Calculated properties

hydrogen at the Σ27 (115)[1-10] symmetric tilt grain boundary in fcc Cu, interstitial, 3.01 solute atoms per nm² / r2SCAN + Landauer transport (remark: this method missed its lab check on pure metals' clean boundaries; may depend on the cell's size; may not be converged) / impurity-induced excess boundary resistance (resistance × area) 0.103 fΩ m² / specific resistance 0.225 fΩ m² / electron reflection coefficient R (mean) 20.2 % / specific Landauer conductance (per unit area) 0.9011 ×10¹⁵ S/m²